Neutral Va_Fe (site 2 of 4) in iron cobalt germanide Fe5CoGe6 (P2/m, monoclinic) (supercell of 24 atoms) was studied in r²SCAN, where its average nearest-neighbor outward relaxation at the defect site equals -0.073 Å and its greatest distance moved by any host atom equals 0.131 Å. Cl substituting for O (5-fold site) in LaVO3 (Pnma) (1 in 24) was studied in r²SCAN (remark: not the ground state; doubtful: the cells may differ in a second way, such as a distortion that only some of them made, so their differences needn't come from the stated change), where its unit cell dimension a equals 5.707 Å, its lattice parameter b equals 7.834 Å and its mean dopant-site bond length (CN = 2) equals 2.296 Å.